thermal ALD of TiSi$_2$ from Ti(N(CH$_3$)$_2$)4 first and SiH$_2$I$_2$ second, on an Si-terminated C49-TiSi$_2$(021) surface with a < c < b, doses: 10 Pa for 2 s then 100 Pa for 10 s, with 5 s purges; a mean-field microkinetic model on r2SCAN+rVV10//rev-vdW-DF2 (worse than guessing on published processes) (remark: this model missed its lab check; the model has no sink for the precursor's carbon, so any that stays limits growth; some by-products' volatility is assumed; no growth of TiSi2, with solid Si3N4 favoured; that may be false, as this functional puts deposition too far uphill; not yet steady); net number of Si atoms deposited per unit area per cycle at 300 °C: 0.00 atoms/nm²; net number of Ti atoms deposited per unit area per cycle at 300 °C: 0.00 atoms/nm²